DFT results

## Ge(110), with one H on each top Ge atom, etch step (*Ge)(*GeH)2GeH + HCl(g) → (*GeH)2GeHCl + *GeH (HCl breaking the Ge-Ge back bond), 1.36 nm² cell
r2SCAN+rVV10 results
remark: this method missed its lab check on barriers
activation barrier relative to the adsorbed reactants: 1.99 eV
transition-state energy relative to the separated reactants: 1.85 eV
E$_{a}$,rev: 1.91 eV
overall activation energy (maximum energy increase from any state to any subsequent state): 1.99 eV

## β-Si3N4(0001) with 6.0 NH2 and 6.0 NH per nm², etch step (*N)2(*NH)Si(CH3) + HF(g) + H2O(g) → (*N)2SiF(CH3)···*NH2 + H2O(g) (HF adding across the Si-N back bond (to *NH), with H2O as the proton's relay), 1.50 nm² cell
r2SCAN+rVV10 results
remark: this method missed its lab check on barriers; a proton is already shared or passed in the adsorbed state
activation barrier relative to the adsorbed reactants: 1.35 eV

## α-cristobalite SiO2(101) with 4.9 NH2 per nm², etch step (*O)3Si(NH2) + HF(g) → (*O)3SiF + NH3(g) (HF replacing NH2), 1.63 nm² cell
r2SCAN+rVV10 results
remark: this method missed its lab check on barriers; the surface is metastable, as it has a lower form
activation barrier relative to the adsorbed reactants: 0.91 eV
transition-state energy relative to the separated reactants: 0.22 eV
backward activation energy E$_{a}$,b (adsorbed products as reference): 1.30 eV

## hydroxylated m-HfO$_{2}$(001) with 7.6 bridging OH per nm², reaction O-H* + SiH3(NiPr2) → O-SiH3* + HNiPr2 (first ligand exchange), simulation cell of area 1.06 nm²
RPBE//r2SCAN+rVV10 results
remark: r2SCAN+rVV10 missed its lab check on barriers; other bonds change too
activation barrier (largest energy increase from a minimum to a saddle): 0.43 eV
transition-state energy relative to the separated reactants: 0.93 eV
reverse energy barrier from the product state before desorption: 0.77 eV
overall energy barrier including desorption (largest rise from any state to a subsequent one): 1.02 eV

## Si0.5Ge0.5(100)-(2×1), with one F on each dimer atom, etch step F(g) → F (on its neighbour Ge), with none of the surface's bonds parted (the first reaction of F• near the Ge-Ge back bond of (*Ge)(*Si)GeF2; once the site has reacted with 1 F2), near the site: one Ge atom starts bonded to Si at 2.37, Ge at 2.43, Ge at 2.44, Ge at 2.45 Å, 1.22 nm² cell
r2SCAN+rVV10 results
remark: this method missed its lab check on barriers; another bond may react more easily; no saddle was found; one random arrangement of the alloy; semilocal DFT tends to lower or remove radicals' barriers
E$_{TS}$ − E$_{IS}$: 0.00 eV

## clean Si(111)-2×2 with adatoms, reaction PCl3(g) → PCl2* + Cl* (dissociative adsorption; PCl2 goes to the Si adatom and Cl to the Si rest atom) at an adatom and the nearest rest atom (bare Si and bare Si), 1.54 nm² cell
HSE06-D3(BJ)//r2SCAN+rVV10 results
remark: r2SCAN+rVV10 missed its lab check on barriers
activation barrier relative to the adsorbed state: 0.29 eV
transition-state energy relative to the separated reactants: -0.47 eV
E$_{a}$,rev: 2.54 eV
overall activation energy, largest rise from any state to a later one: 0.29 eV

## GaN(0001) with co-adsorbed H on surrounding sites, reaction H2O(g) + C2H5* → OH* + C2H6(g) (exchange with a surface group; the molecule's H atom bonds to the surface group's C atom, and the rest of the molecule stays on the surface) at a surface Ga atom, three out of four top-layer atoms carry H, as does an Ga next to the site, 1.05 nm² simulation cell
RPBE//r2SCAN+rVV10 results
remark: not checked against measurements
activation barrier relative to the adsorbed state: 0.82 eV
transition-state energy relative to the separated reactants: 0.12 eV
energy barrier of the reverse surface reaction, from adsorbed products: 0.79 eV